Compound & Case & Method & Remark & Thermochemical threshold at 0 K [eV] \\
\hline
gas-phase dissociative attachment (e + AlCl2(SH) → SH⁻ + AlCl2) & - & CCSD(T)//ωB97X-D3(BJ) & not checked against measurements & 1.76 \\
reaction IrClBr(g) + e⁻ → IrCl(g) + Br⁻(g) & - & ωB97M-V//ωB97X-D3(BJ) & not checked against measurements & 0.08 \\
gas-phase dissociative ionization e⁻ + AlH2(NMe2) → AlH(NMe2) + H⁺ + 2 e⁻ & - & CCSD(T)//ωB97X-D3(BJ) & not checked against measurements & 17.25 \\
gas-phase dissociative electron attachment e⁻ + Hf(SiH3)(OMe)3 → Hf(SiH3)(OMe)2⁻ + OCH3 & - & r²SCAN-D4//ωB97X-D3(BJ) & not checked against measurements & 4.79 \\
reaction NiH$_{2}$(g) + e⁻ → NiH(g) + H⁻(g) & - & r²SCAN-D4//ωB97X-D3(BJ) & not checked against measurements; a ground state's spin is unsure & 1.54 \\
the gas-phase dissociative electron attachment e⁻ + MgI2 → MgI⁻ + I & - & PBE0-D3(BJ)//ωB97X-D3(BJ) & not checked against measurements & 1.63 \\
gas-phase dissociative ionization e⁻ + TiCp → Ti + Cp⁺ + 2 e⁻ & - & r²SCAN-D4//ωB97X-D3(BJ) & not checked against measurements; a ground state's spin is unsure & 12.27 \\
the gas-phase dissociative ionization e⁻ + CF3OCH3 → CF3OCH2 + H⁺ + 2 e⁻ & parent molecule: methyl trifluoromethyl ether & PBE0-D3(BJ)//ωB97X-D3(BJ) & - & 17.75 \\
F⁻ formation from gaseous ClF$_{5}$ by electron-induced ion-pair dissociation, leaving ClF$_{4}$⁺ & - & r²SCAN-D4//ωB97X-D3(BJ) & not checked against measurements & 9.75 \\
the gas-phase dissociative ionization e⁻ + POCl3 → PCl3 + O⁺ + 2 e⁻ & - & r²SCAN-D4//ωB97X-D3(BJ) & not checked against measurements & 19.03 \\
gas-phase ion-pair formation e⁻ + CF3COF → CF3⁺ + FCO⁻ (much stretched) + e⁻ & parent molecule: trifluoroacetyl fluoride & r²SCAN-D4//ωB97X-D3(BJ) & not checked against measurements & 10.58 \\
reaction C$_{2}$F$_{3}$(g) + e⁻ → C$_{2}$F$_{2}$(g) + F⁻(g) & parent molecule: trifluorovinyl radical & r²SCAN-D4//ωB97X-D3(BJ) & not checked against measurements & 0.28 \\